First-principles data

Within r2SCAN, Ca₃Zn₃W₂O₁₂ in Ia3̄d, #230 (temperature: 300) is found to have a c-axis lattice thermal conductivity at 300 K from the Boltzmann transport equation with r2SCAN of 2.34 W/(m K).
CuTh₃PO₅ in P3m1, #156 (temperature: 300) was studied in r2SCAN, where its c-axis lattice thermal conductivity at 300 K from the Boltzmann transport equation with r2SCAN equals 1.93 W/(m K).